P213 RuSi(100) on Fd-3m Si(111), fit 2 by r2SCAN+rVV10 -> work of separation per unit area 3.28 J/m², minimum distance across the interface d_min 2.30 Å, interface dipole barrier 0.128 eV
Cmcm SrSn(001) on I41/a CaWO4(101) by r2SCAN+rVV10 with HSE06 band edges (remark: this method failed a lab check: a barrier's change between two metals on one substrate) -> n-type Schottky barrier 1.18 eV, p-type Schottky barrier 4.40 eV
TiAl/In2AsP (110) contact by r2SCAN with HSE06 band edges (remark: this method failed a lab check: a barrier's change between two contacts on one III–V crystal; this method failed a lab check: a barrier's change between two nitrides or other such compounds on Si or Ge) -> n-type Schottky barrier -0.157 eV, p-type Schottky barrier 0.908 eV
Pnnm RuAs2(001) on P63mc ZnO(10-10) by r2SCAN+rVV10 with HSE06 band edges -> valence band offset of RuAs2 with respect to ZnO 2.04 eV, conduction band offset of RuAs2 with respect to ZnO 0.512 eV